| formula | symmetry | system | theory | remark | result |
|---|---|---|---|---|---|
| Ni2 Si1 | Pnma | Be_Si center | PBEsol on r²SCAN geometries | not checked against measurements | heat of solution of beryllium (references: bulk Be and bulk Si) 0.56 eV |
| amorphous mixed oxide of indium, gallium and zinc in the atomic proportions 1:4:1 | - | O atom (neighbours Ga at 1.80 Å (which has 4 O), Ga at 2.03 Å (3 O), In at 2.11 Å (5 O); 3.17 Å from the defect) at an O vacancy (charge 0; the missing O was bonded to 1 In and 3 Ga; nearest metals Ga at 1.5 Å, Ga at 2.0 Å, Ga at 2.4 Å, In at 2.5 Å and Ga at 3.2 Å) | r²SCAN ΔSCF | not checked against measurements; a learned potential made the glass | O 1s BE shift vs. mean O BE of the defect-free film -0.27 eV |